Calculated properties

compound & space group & case & functional & remark & result \\
\hline
InP & F-43m, #216 & ordered C-for-In substitution (1 per 8 In sites), neutral In7CP8 cell of symmetry F-43m, in shear on (111) along [11-2], other stresses relaxed & r2SCAN meta-GGA & - & distance between the In-P neighbours that the load stretches most (at 0% shear strain) 2.647 Å; distance between the In-P neighbours that the load stretches most (at 1.4% shear strain) 2.652 Å; distance between the In-P neighbours that the load stretches most (at 3.5% shear strain) 2.657 Å; distance between the In-P neighbours that the load stretches most (at 7% shear strain) 2.673 Å; distance between the In-P neighbours that the load stretches most (at 10.5% shear strain) 2.694 Å; distance between the In-P neighbours that the load stretches most (at 14% shear strain) 2.717 Å \\
wurtzite AlN with Be on 12.5% of the cation sites and Zr on 12.5% of the cation sites & - & stress-free, one quasi-random Al36Be6Zr6N48 cell, single domain & r2SCAN+rVV10 & linear only in small strains & clamped-ion elastic constant C33 430 GPa \\
the reaction cyclo[CH(SiH2)CHCHCHCH]* → cyclo[CH(SiH)CHCHCHCH]* + H* on Si-terminated NbSi2(10-12) & - & - & RPBE//rev-vdW-DF2 & - & activation barrier from the adsorbed reactant 0.79 eV \\
bare Cu(111) & - & bis(tert-butylimido)bis(dimethylamido)molybdenum adsorbed, 1.48 nm² cell & transition-state theory on optB88-vdW//r2SCAN+rVV10 & not checked against measurements & Arrhenius activation energy of molecular desorption (250 °C) 1.37 eV; log10 of the rate constant of molecular desorption in s⁻¹ (150 °C) 6.3; log10 of the rate constant of molecular desorption in s⁻¹ (250 °C) 9.5; log10 of the rate constant of molecular desorption in s⁻¹ (350 °C) 11.6; log10 of the rate constant of molecular desorption in s⁻¹ (450 °C) 13.1 \\
gaseous Nb(NtBu)Cl⁻ & - & quartet, anion of: (tert-butylimido)chloroniobium & B2GP-PLYP-D3(BJ)//ωB97X-D3(BJ) & the doublet is spin-contaminated, so the true gap may differ much; a ground state's spin is unsure & electronic energy of the doublet relative to the quartet 0.15 eV \\
H interstitial in 5:1:6 (In:Ga:Zn) amorphous In-Ga-Zn oxide & - & - & DD-PBE0 & a learned potential made the glass; not checked against measurements; some of its traps are shallow in r2SCAN, and may ionise in a larger cell & standard deviation over samples of the transition level (+1/-1, between each charge's most stable site) 0.12 eV \\
(111)-oriented silicon in which every top surface atom carries one F atom & - & etch step (*Si)SiF3 + HCl(g) → *SiH + SiClF3(g) (HCl breaking the last Si-Si back bond; once the site has reacted with 2 F2), 1.15 nm² cell & r2SCAN+rVV10 & this method missed its lab check on barriers; a lower path may exist; an adsorbed atom starts beneath the surface; may include the relief of strain in an etched pit; other bonds change too & reverse barrier (from the adsorbed products) 2.55 eV \\
dissociative attachment (e + Al(SH) → SH⁻ + Al, gas phase) & - & - & B2GP-PLYP-D3(BJ)//ωB97X-D3(BJ) & not checked against measurements & thermochemical threshold energy at 0 K 1.68 eV \\
Si-O scission by HF (aqueous, HSQ cluster model SiH(OSiH3)2-OSiH3) & - & 3 further explicit waters, etchant at 1 mol/L, associative path & LC-ωPBE-D3(BJ)/SMD//B3LYP-D4 & this method missed its lab check; the change with temperature is unreliable & log10 of the Eyring rate per bond in s⁻¹ (80 °C, 1 mol/L of etchant) 2.0 \\
α-Si3N4 & - & sulfur incorporated on the nitrogen sublattice, on the 6c site with 3 Si neighbours at a mean 1.73 Å & DD-RSH-CAM & this method missed its lab check & transition level above valence band (+1/-1) 4.89 eV; transition level below conduction band (+1/-1) 2.36 eV; transition level above valence band (-1/-3) 6.05 eV; transition level below conduction band (-1/-3) 1.20 eV \\
alpha-Al2O3 & R-3c & Ca on Al's site, net spin 1 μB at charge 0 and 0 μB at charge -1 & DD-r2SCAN + one-dimensional multiphonon theory with HSE06 coupling & from an extrapolated curve; near or past the s-wave limit, so it only shows fast capture; such values missed their lab check badly, and real capture can be far faster & direct multiphonon capture cross-section at 300 K (hole capture at charge -1) 3.8e-14 cm² \\
polar orthorhombic (Pca21) HfO2 with Al on 12.5% of the cation sites and compensating vacancies on 3.12% of the O sites, with the dopants filling adjacent cation planes in turn, normal to the polar phase's a axis & - & stress-free, Hf28Al4O62 cell, uniform polarization reversal with oxygen crossing the cation planes, through Pbcm & DFT-LDA & not checked against measurements & switching barrier 176.5 meV per formula unit; energy of the reversed state relative to the start, with the dopants left in place 40.7 meV per formula unit; spontaneous polarization (half the charge switched along c) 81.5 μC/cm² \\
TiF4 on unpassivated, bare Ru(0001) & - & coverage 0.99 per nm², intact & r2SCAN+rVV10 & this method missed its lab check & adsorption energy (negative if bound) -1.34 eV \\
*CH3CH2CH2C → *CH3CH2CHC + *H over Rh(211) & - & - & r2SCAN+rVV10//rev-vdW-DF2 & not checked against measurements; the slab's lower magnetic state isn't used & reaction energy (each species adsorbed separately) -0.16 eV \\
amorphous In-Ga oxide (In:Ga = 1:1) & - & random atom, defect-free & LAK ΔSCF on r2SCAN geometries & not checked against measurements; a learned potential made the glass & core-level In 3d binding-energy shift (relative to its element's mean in the defect-free film, mean over 8 sites) -0.08 eV; core-level In 3d binding-energy shift (relative to its element's mean in the defect-free film, lowest of 8 sites) -0.48 eV; core-level In 3d binding-energy shift (relative to its element's mean in the defect-free film, highest of 8 sites) 0.55 eV; scatter (1σ) of the core-level In 3d binding-energy shift (over 8 sites) 0.31 eV; core-level In 3d binding-energy shift (relative to its element's mean in the defect-free film, mean over the 3 sites where it's bonded to 5 O) -0.04 eV; core-level In 3d binding-energy shift (relative to its element's mean in the defect-free film, mean over the 4 sites where it's bonded to 6 O) -0.01 eV \\
second transition state in the aqueous cleavage of the Si-O bond of SiF3-OSi(CH3)3 (a cluster model of a silylated oxide or low-k film) by water & - & 3 further explicit waters, in pure water, associative path; at this point: Si-O breaks and H transfer & B3LYP-D4/C-PCM & - & Si-O distance (bond to the leaving group) 1.657 Å; magnitude of the imaginary frequency 68 cm-1 \\
a-InGaZnO4 (cooling rate 270 K/ps) & - & Zn atom (bonded to 5 O at 1.95 to 2.29 Å), defect-free, quenched sample 3 & r2SCAN meta-GGA & such values missed their lab check; a learned potential made the glass; the sign means little, as η is near 1 & quadrupole coupling C_Q of ⁶⁷Zn 21.5 MHz; field-gradient asymmetry η 0.99 \\
SiH(SiH3)2-GeH3 in water & - & before any attack on the bond shown by the dash & ωB97M-V/SMD//B3LYP-D4 & - & Si-Ge Wiberg bond order (bond to the leaving group) 0.99; intrinsic atomic orbital charge on the central Si 0.04 e; intrinsic atomic orbital charge on the leaving Ge 0.25 e; HOMO energy -9.611 eV; LUMO energy (may be a diffuse state) 1.115 eV \\
dissociation of AsH2Br into AsH2 and Br in the gas phase & - & - & CCSD(T)//ωB97X-D3(BJ) & not checked against measurements & bond dissociation energy at 0 K 2.53 eV \\
wurtzite-type AlN with gadolinium substituted on 16.7% of the cation sites & - & (0001) film at +3% biaxial strain, one quasi-random Al40Gd8N48 cell & DFT-LDA & the same calculation in r2SCAN+rVV10 missed its lab check & optical permittivity perpendicular to c 5.26; optical permittivity along c 5.39 \\
amorphous indium-gallium oxide (1:2 In:Ga) & - & O atom (of a hydroxyl; neighbours Ga at 1.92 Å (which has 5 O), In at 2.27 Å (6 O); H at 0.978 Å; 0.98 Å from the defect) at interstitial H (charge -1; as a hydroxyl; nearest metals Ga at 2.3 Å, Ga at 2.6 Å, Ga at 2.7 Å, In at 2.8 Å and Ga at 3.1 Å) & r2SCAN ΔSCF & a learned potential made the glass; metals trap two of the electrons, and in HSE06 such forms are almost never as stable as charge +1; includes a lasting rearrangement of the glass; without the cell's charged background, about 0.2 eV higher per unit of positive charge & core-level O 1s binding-energy shift (relative to its element's mean in the defect-free film) 0.59 eV \\
the gas-phase ligand exchange MoOCl4 + SiH2I2 → MoOCl3I + SiH2ClI & - & - & transition-state theory with Eckart tunneling on r2SCAN-D4//ωB97X-D3(BJ) & not checked against measurements & log10 of the rate constant in cm³ molecule⁻¹ s⁻¹ (100 °C, high-pressure limit) -26.5; log10 of the rate constant in cm³ molecule⁻¹ s⁻¹ (200 °C, high-pressure limit) -24.2; log10 of the rate constant in cm³ molecule⁻¹ s⁻¹ (300 °C, high-pressure limit) -22.6; log10 of the rate constant in cm³ molecule⁻¹ s⁻¹ (400 °C, high-pressure limit) -21.5 \\
amorphous In-Zn oxide (In:Zn = 1:2) & - & O atom (bonded to 3 In and 1 Zn; 3.54 Å from the defect) at an O vacancy (charge 0; the missing O was bonded to 2 In and 3 Zn; nearest metals Zn at 2.0 Å, In at 2.0 Å, Zn at 2.1 Å, In at 2.2 Å and Zn at 2.5 Å) & r2SCAN meta-GGA & not checked against measurements; a learned potential made the glass; it may ionize in a larger cell; with the core hole its sign may differ & initial-state O 1s binding-energy shift (relative to its element's mean in the defect-free film) -0.01 eV; initial-state O 1s binding-energy shift (relative to the same atom without the defect) -0.11 eV \\
AlZr & Cmcm, #63 & random vacancies on the Zr sublattice, 6.2 per 100 lattice sites, or 12% of the Zr sites & LDA on PBEsol geometries & many defects may have changed form on relaxing & density of states at the Fermi level 0.81 states/(eV atom) \\
reaction HiPr-amd* → iPr-amd* + H* on Ni/Si-terminated NiSi(111) & - & HiPr-amd: N,N'-diisopropylacetamidine, iPr-amd: N,N'-diisopropylacetamidinate & harmonic transition-state theory on r2SCAN+rVV10//rev-vdW-DF2 & the same calculation in rev-vdW-DF2 missed its lab check on barriers & log10 of the forward rate constant in s⁻¹ (200 °C) 8.2; log10 of the forward rate constant in s⁻¹ (300 °C) 9.0; log10 of the forward rate constant in s⁻¹ (400 °C) 9.7; log10 of the backward rate constant in s⁻¹ (300 °C, per site at unit coverages) 3.8; log10 of the reaction probability per collision from the gas (300 °C) 0.0 \\
Al in place of one Si atom 1.9 Å below the Co/Si-terminated CoSi2(110) surface & - & - & rev-vdW-DF2 & this method missed its lab check on pure metals & substitution energy (Al taken from solid Al, Si returned to solid Si) 0.05 eV; segregation energy (from the like site 3.8 Å deep, negative if this site is favored) 0.02 eV \\
self-trapped holes (a peroxide at charge +2) in amorphous In-Ga-Zn oxide (In:Ga:Zn = 1:4:1) & - & on atoms within a few Å of an O site at the top of the valence band, originally bonded to Ga at 1.90 Å, Zn at 1.91 Å, Zn at 1.98 Å, Fermi level at the conduction band minimum, against the perfect film & HSE06 hybrid DFT & a learned potential made the glass; not checked against measurements, and a related check on crystals missed; a single hole may be bound too weakly; one site in one model; includes a lasting rearrangement of the glass & formation energy (charge +1) 2.54 eV \\
amorphous indium gallium zinc oxide with an atomic ratio of In:Ga:Zn = 1:2:1 & - & In atom (with a share of the trapped electrons; neighbours O at 2.16, 2.16 and 2.17 Å; nearest metal Ga at 2.75 Å; 1.55 Å from the defect) at an O vacancy (charge 0; the missing O was bonded to 1 In and 2 Ga; nearest metals In at 1.6 Å, Ga at 1.7 Å, Ga at 2.1 Å, Ga at 3.5 Å and Ga at 3.7 Å) & HSE06 on r2SCAN geometries & such values missed their lab check, which had only other elements; a learned potential made the glass & quadrupole coupling C_Q of ¹¹⁵In -407 MHz; field-gradient asymmetry η 0.37 \\
wurtzite Al0.83Sc0.17N with Ga on 16.7% of the cation sites & - & stress-free, one quasi-random Al32Sc8Ga8N48 cell & DFT (PBEsol) & the same calculation in r2SCAN+rVV10 missed its lab check & electromechanical coupling kt² 10.4 % \\
CH2 adsorbed on TiN(111), with a full layer of NH in the places of the next N & - & coverage 1.08 per nm², reacted: CH3 (with H from the surface, on N) & RPBE & not checked against measurements; an idealized termination; other products may be lower & reactive adsorption energy from the gas (negative if exothermic) -3.87 eV \\
C & Fd-3m & interstitial Mg, in the lowest form on its migration path & HSE06 hybrid DFT & the same calculation in r2SCAN missed its lab check & isotropic principal value of the elastic dipole (positive if it expands the crystal) (charge +2, Fermi level at the valence band top) 41.1 eV \\
amorphous gallium-zinc oxide (2:1 Ga:Zn) & - & O atom (neighbours Ga at 1.90 Å (which has 5 O), Ga at 1.91 Å (3 O), Zn at 1.95 Å (4 O); 2.38 Å from the defect) at an O vacancy holding one H (charge -1; as H on metal; the missing O was bonded to 2 Ga and 1 Zn; nearest metals Ga at 1.4 Å, Zn at 1.5 Å, Ga at 2.1 Å, Zn at 3.1 Å and Ga at 3.3 Å) & r2SCAN meta-GGA & not checked against measurements; a learned potential made the glass; metals trap two of the electrons, and in HSE06 such forms are almost never as stable as charge +1; without the cell's charged background, about 0.2 eV higher per unit of positive charge; with the core hole its sign may differ & initial-state O 1s binding-energy shift (relative to its element's mean in the defect-free film) -0.57 eV; initial-state O 1s binding-energy shift (relative to the same atom without the defect) -0.69 eV \\